{"compound": "the reaction Ir(MeCp)(cod)* → Ir(cyclo[CCH2CH2CHCHCH2CH2CH])(MeCp)* + H* on Ir(111) precovered with 3.7 N per nm²", "system": "1.61 nm² cell, cod: 1,5-cyclooctadiene", "method": "r2SCAN+rVV10//rev-vdW-DF2", "remark": "the same calculation in rev-vdW-DF2 missed its lab check on clean surfaces' barriers; any barrier to entering the layer is left out", "saddle-point energy with respect to the gaseous reactant [eV]": -1.03}
{"compound": "the reaction CH3CH(CH3)OH* → CH3CH(CH3)O* + H* on Mo(110) precovered with 2.3 (Cp) per nm²", "system": "1.75 nm² cell", "method": "RPBE//rev-vdW-DF2", "remark": "any barrier to entering the layer is left out", "saddle-point energy with respect to the gaseous reactant [eV]": 0.79}